First-principles data

| Crystal | Space group | System | Theory | Remark | Result |
|---|---|---|---|---|---|
| Si3H8* → SiH3SiHSiH3* + H* on NiSi(111) (Ni/Si-terminated) with 0.6 nm⁻² of preadsorbed 1,4-diisopropyl-1,4-diazabutadiene | - | 1.54 nm² cell, iPr-dad: 1,4-diisopropyl-1,4-diazabutadiene | harmonic transition-state theory on RPBE//rev-vdW-DF2 | getting through the layer probably has a higher barrier; no saddle, as the path falls straight to the products | log10 of the backward rate constant in s⁻¹ (300 °C, per site at unit coverages) 0.5; log10 of the reaction probability per collision from the gas (300 °C, if the layer doesn't block it) -8.6 |
| WO2Cl2 at Si-terminated WSi2(112) (tetragonal polymorph) precovered by 4.8 CH3 per nm² | - | surface cell area 1.24 nm² | RPBE//rev-vdW-DF2 | a rough estimate, and no saddle | energy to press the molecule through the layer, relative to the gas 1.95 eV |
| sinoite (Si2N2O) | - | V_N–Al_Si pair, defect charge 0, C1 point symmetry | HSE06 at r2SCAN's lattice | - | bond length Al-O (at the defect) 1.669 Å |
| amorphous indium gallium zinc oxide with an atomic ratio of In:Ga:Zn = 1:4:1 | - | O atom (bonded to 3 Ga at 1.84 to 2.04 Å), no defects, quench #3 | r2SCAN meta-GGA | such values missed their lab check; a learned potential made the glass | quadrupole coupling C_Q of ¹⁷O 4.49 MHz; field-gradient asymmetry η 0.33 |
| α-quartz GeO2 | - | Pt_i defect | G0W0 from r2SCAN + r2SCAN relaxation energies | a lower state may be missing; spin-orbit coupling matters here, and is left out; less sure for a partly filled d or f shell; a charge may not be stable; the host's gap may be too narrow; not converged with the cell's size; not checked against measurements | transition level above valence band (+1/0) 3.52 eV |
| bare (100) face of TiN | - | Ta atom (in C12H29N3Ta; bonded to 3 N, and to N of the surface) of the adsorbed product of the step Ta(NtBu)(NEt2)3 → Ta(NtBu)(NEt2)2* + NEt2*, θ = 0.86 nm⁻² | r2SCAN ΔSCF on r2SCAN+rVV10 geometries | its lab check passed, but had no case like this; its calibration, in a metal, may not carry over; the product may have lower forms; less sure for a transition metal in a compound | core-level Ta 4f7/2 binding energy (from the Fermi level, calibrated to one measured line) 24.05 eV |
| SiO2(101) (α-cristobalite, 4.9 single silanols/nm²) | - | band of the O-H stretch of weakly hydrogen-bonded OH bonded to Si (the lower in wavenumber of 2 such; one mode per cell) at the reacting site before the step O-H* + SiH2I2 → O-SiH2I* + HI, cell area 1.6 nm² | rev-vdW-DF2 | - | mean length of the stretching bonds 0.981 Å |
| monoclinic HfO2 | P21/c | F on O's site next to La on Hf's site, charge +1, spin 1/2, on the O site with 3 Hf at a mean 2.08 Å, about C1 symmetry, nucleus: F with 2 Hf at 2.08 to 2.23 Å and 1 La at 2.32 Å, part of the defect, 3.11 Å from the atom with the most spin | r2SCAN on HSE06 geometries | in a test radical the isotropic part was over 25% off the all-electron value | isotropic ¹⁹F hyperfine coupling a -0.19 MHz; axial ¹⁹F hyperfine coupling b (A∥ = a + 2b) 1.06 MHz |
| a-In-Zn-O (cation ratio In:Zn = 2:1) | - | O atom (neighbours Zn at 1.90 Å (which has 4 O), Zn at 2.08 Å (4 O), In at 2.17 Å (5 O), In at 2.47 Å (5 O); 2.8 Å from the defect) at interstitial H (charge -1; as H on metal; nearest metals In at 1.9 Å, In at 2.0 Å, Zn at 2.9 Å, In at 3.1 Å and In at 3.1 Å) | HSE06 ΔSCF on r2SCAN geometries | not checked against measurements; a learned potential made the glass; usually not the lowest form at this charge; without the cell's charged background, about 0.2 eV higher per unit of positive charge | core-level O 1s binding-energy shift (relative to its element's mean in the defect-free film) -0.75 eV |
| 4H-SiC | - | F_i–Ga_Si pair, lowest-energy configuration for each charge state | HSE06 hybrid DFT | the pair may not be bound; its two charges lie on unlike sites or axes; not checked against measurements | transition level above valence band (0/-2) 1.36 eV; pressure coefficient of the transition level's height above the valence band (0/-2) -2 meV/GPa; pressure coefficient of the transition level's depth below the conduction band (0/-2) 4 meV/GPa |
| CuCl (110) surface | - | ligand transfer Cl* + Zn(CH3)2 → CH3* + ZnCl(CH3), which hands CH3 to a top Cu atom (originally bonded to 3 Cl), 1.60 nm² surface cell | rev-vdW-DF2//r2SCAN+rVV10 | not checked against measurements; the whole slab distorted, so it may not be the real surface | adsorption energy before reaction (negative if bound) -0.47 eV; reaction energy (from the separated reactants to the adsorbed products, before desorption) -0.32 eV; reaction energy (from the separated reactants to the separated products, in the surface's lowest form found) 0.09 eV |
| β-Si3N4 | P63/m | Ge on Si's site next to P on Si's site, net spin 0 μB at charge +1 and 1 μB at charge 0 | HSE06 hybrid DFT | one charge is never the lowest (negative U); from an extrapolated curve; such barriers missed their lab check, and real ones can be far lower | classical capture barrier from the configuration-coordinate curves (electron capture at charge +1) 0.01 eV |
| dissociation of adsorbed HCOOH into CHOH* and O* on Ru(10-15) carrying 0.6 p-cymene per nm² | - | 1.69 nm² cell, cymene: p-cymene | rev-vdW-DF2 | this method missed its lab check on clean surfaces' barriers; the barrier may be far too high, as the path may not begin at the reactant's lowest pose; the search may have missed a lower arrangement of the layer; the clean surface was searched harder than the layer; the clean surface's value is doubtful; the clean surface's cell may differ in width | energy of the transition state less that on the clean surface, both relative to the gas 0.07 eV |
| CuAl2 | I4/mcm | C16-type, [100] tensile loading, transverse and shear stresses relaxed | DFT (PBEsol) | - | true tensile stress (at 1% tensile strain) 1.64 GPa; true tensile stress (at 2.5% tensile strain) 3.97 GPa; true tensile stress (at 5% tensile strain) 7.28 GPa; true tensile stress (at 7.5% tensile strain) 10.6 GPa; true tensile stress (at 10% tensile strain) 11.6 GPa; true tensile stress (at 11.2% tensile strain) 11.9 GPa |
| single Ag atom adsorbed on Ni(111) at a biaxial strain of −1.5% | - | - | RPBE | not checked against measurements | hopping diffusion barrier in the easiest direction 0.038 eV |
| an As vacancy near the interface of pseudomorphic Al0.25Ga0.75As on GaAs(001) | - | 6.4 Å into the GaAs from interface 1, at a site bonded to 4 Ga | HSE06 hybrid DFT | one site in one model; a metastable level; the defect moves or rebonds away from this site; not converged with the cell's size; this method missed its lab check | transition level above valence band of GaAs (-1/-2) 1.19 eV; transition level below conduction band of GaAs (-1/-2) 0.06 eV; transition level above valence band of Al0.25Ga0.75As (-1/-2) 1.32 eV; transition level below conduction band of Al0.25Ga0.75As (-1/-2) 0.25 eV; transition level above valence band of GaAs (-2/-3) 0.72 eV; transition level below conduction band of GaAs (-2/-3) 0.53 eV |
| aqueous-phase reaction Si(C6H5)(OH)2-OSiH3 + HF breaking the Si-O bond (cluster model of a low-k film or silane monolayer) | - | associative pathway, 3 additional explicit waters, etchant concentration 1 mol/L | PBE0-D3(BJ)/SMD//B3LYP-D4 | this method missed its lab check; the change with temperature is unreliable | log10 of the Eyring rate per bond in s⁻¹ (80 °C, 1 mol/L of etchant) 3.2 |
| orthorhombic-phase (100) Hf0.5Zr0.5O2 on top of a-SiO2 | - | Hf atom (bonded to 6 O at 2.03 to 2.58 Å and 1 N at 2.14 Å; bonded to the added N; 0.8 Å into the orthorhombic Hf0.5Zr0.5O2 from the interface) at an O vacancy with added N (charge +1; 0.6 Å into the orthorhombic Hf0.5Zr0.5O2 from the interface) in a stack | HSE06 ΔSCF | atoms' shifts narrowly missed their lab check; one small model of the interface; the alloy is an ordered stand-in; includes a wider rearrangement of the stack; the frozen core made Hf's shifts 21% too large in test molecules | core-level Hf 4f binding-energy shift (relative to the same atom without the defect) -0.01 eV |
| interstitial C near the SiO2 interfaces with the +c and −c polar faces of 4H-SiC (interface model 3) | - | 0.6 Å into amorphous SiO2 from interface 2, C face (000-1) of 4H-SiC against SiO2, bonded to 1 C + 1 O at charge +2 and to 1 C + 1 H + 1 O + 1 Si at charge -2 | HSE06 hybrid DFT | one site in one model; one charge is only metastable; includes a wider rearrangement of the stack; the defect moves or rebonds away from this site; this method missed its lab check; includes rebonding | vertical level above valence band of 4H-SiC (charge -1 to 0) 1.32 eV; relaxation energy after the vertical transition (charge -1 to 0) 2.14 eV; mass-weighted displacement ΔQ between the charge states (0/-1) 11.4 amu^½ Å |
| Sc,H-codoped monoclinic Hf0.5Zr0.5O2 (P21/c) with Sc on 6.25% of cation sites and H on 3.12% of anion sites | - | stress-free, Hf15Zr15Sc2O62H2 SQS supercell, one configuration | HSE06 on r2SCAN+rVV10 geometries | not checked against measurements | highest filled level relative to the polar Pca21 phase's (aligned at the anions) -0.07 eV; lowest empty level relative to the polar Pca21 phase's (aligned at the anions) -0.21 eV |
| Si | - | Te_Si–Sn_Si pair, lowest-energy configuration for each charge state | HSE06 hybrid DFT | - | transition level above the valence band top at a hydrostatic volume change of -1.5% (+2/+1) 0.744 eV; transition level above the valence band top at a hydrostatic volume change of +1.5% (+2/+1) 0.769 eV; transition level above the valence band top at -2% biaxial strain in the (001) plane in the most favourable orientation (+2/+1) 0.610 eV; transition level above the valence band top at +2% biaxial strain in the (001) plane in the most favourable orientation (+2/+1) 0.571 eV; transition level above the valence band top at -1% strain under uniaxial stress along [110] in the most favourable orientation (+2/+1) 0.663 eV; transition level above the valence band top at +1% strain under uniaxial stress along [110] in the most favourable orientation (+2/+1) 0.699 eV |
| aqueous H3O⁺ attack on the Si-O bond of the Si(CH2CH2CF3)(CH3)2-OSiH3 cluster (silylated oxide or low-k film model) by acid hydrolysis | - | associative pathway, 3 additional explicit waters, etchant concentration 1 mol/L | ωB97M-V/C-PCM//B3LYP-D4 | this method missed its lab check; probably too high, as the hydronium must stay beside the bond | Gibbs energy barrier at 25 °C (largest rise from the reactants or any minimum reached first) 102.5 kJ/mol; log10 of the Eyring rate per bond in s⁻¹ (25 °C, 1 mol/L of etchant) -5.2 |
| tetragonal SrTiO3 | - | vanadium dopant on a Ti site, total spin moment of 1 μB in the 0 charge state and 2 μB in the -1 charge state | r2SCAN meta-GGA | depends on the cell's size; may include a distortion of the host itself; from an extrapolated curve; such barriers missed their lab check, and real ones can be far lower | classical capture barrier from the configuration-coordinate curves (hole capture at charge -1) 0.91 eV |
| 2nd intermediate of In-P scission in InP wet etching (etchant HF, water solvent, cluster model In(OH)2(H2O)-PH2) | - | 2 further explicit waters, etchant at 1 mol/L, a path on which the metal first binds the new group; at this point: with the bond whole and a new group other than water on the metal | B3LYP-D4/C-PCM | - | In-P distance (bond to the leaving group) 2.788 Å; In-F distance (new bond) 2.089 Å; angle between the new bond and the bond to the leaving group 177 degrees |
| GaN | - | F_N–Be_Ga pair, total spin moment of 1 μB in the 0 charge state and 0 μB in the -1 charge state | HSE06 hybrid DFT | one charge is never the lowest (negative U); such energies were too low in their lab check | vertical photoionization energy (electron release from charge -1) 1.65 eV; vertical emission energy if radiative (hole capture at charge -1) 1.56 eV |
| hydrogen-terminated germanium (110) with one Ge-H bond per top-layer atom | - | etch step (*Ge)(*GeH)Ge(OH)2 + H2O(g) + NH3(g) → (*Ge)Ge(OH)3 + *GeH2 + NH3(g) (H2O breaking the Ge-Ge chain bond, with NH3 as the proton's relay; once the site has reacted with 1 H2O), 1.36 nm² surface cell | HSE06-D3(BJ)//r2SCAN+rVV10 with a ωB97M-V cluster correction | not checked against measurements | co-adsorption energy of both molecules before reaction (negative if bound) -0.91 eV; reaction energy (from the separated reactants to the separated products) 0.40 eV; reaction energy (from the separated reactants to the adsorbed products, before desorption) 0.20 eV; desorption energy of the gaseous product 0.20 eV |
| HfN | Fm-3m | free-standing 0.61 nm diameter [111] nanowire, 20 atoms per repeat, as Hf10N10 | r2SCAN meta-GGA | partly reconstructed from the ideal cut; magnetic here, unlike the bulk, perhaps spuriously; another spin state competes | density of states at the Fermi level (broadened, with the Fermi level inside its gap) 0.0039 states/(eV atom) |
| hydrolytic cleavage of the silicon–oxygen bond of the SiO2 model compound Si(OSiH3)(OH)2-OSiH3 by H3O⁺ in aqueous acid | - | associative pathway, 2 additional explicit waters, etchant concentration 1 mol/L | ωB97M-V/C-PCM//B3LYP-D4 | this method missed its lab check; probably too high, as the hydronium must stay beside the bond | Gibbs energy barrier at 25 °C (largest rise from the reactants or any minimum reached first) 81.6 kJ/mol; log10 of the Eyring rate per bond in s⁻¹ (25 °C, 1 mol/L of etchant) -1.5 |
| NiAl | Pm-3m | randomly placed Nb atoms on Al sites, 2.8 per 100 lattice sites, i.e. 6% of the Al sublattice, ferromagnetic initialization | LDA on PBEsol geometries | - | mean size of an atom's magnetic moment 0.00 μB; largest size of an atom's magnetic moment 0.00 μB |
| H interstitial defect near the SiO2–GaN(1-100) interface | - | 0.1 Å from interface 1 in a-SiO2, bonded to 1 N for q = +1 and to 1 N for q = -1 | HISS | one site in one model; the H stays a proton, with its electrons on the stack's own atoms; its depth differs with its charge; the same calculation in HSE06 missed its lab check | effective correlation energy U (charge 0) 0.18 eV |
| zircon-type HfSiO4 | - | Y_Hf–P_Si pair, charge -1, spin 1/2, about C1 symmetry, nucleus: Si with 4 O at 1.62 to 1.63 Å, 5.47 Å from the atom with the most spin | HSE06 hybrid DFT | this charge is never the stable one; the isotropic part lacks core polarization | principal ²⁹Si hyperfine value (smallest in size) -1.60 MHz; principal ²⁹Si hyperfine value (middle in size) -1.70 MHz; principal ²⁹Si hyperfine value (largest in size) -2.33 MHz |
| ZnO | - | Sr_Zn defect, neutral defects, 1 × 10²⁰ cm⁻³, directionally averaged | PBEsol (partly with r2SCAN force constants) + T-matrix and Boltzmann transport | the same calculation in r2SCAN missed its lab check | lattice thermal conductivity at 300 K (with only the defect's mass change) 44.7 W/(m K); lattice thermal conductivity at 300 K (with only the defect's force-constant change) 30.9 W/(m K) |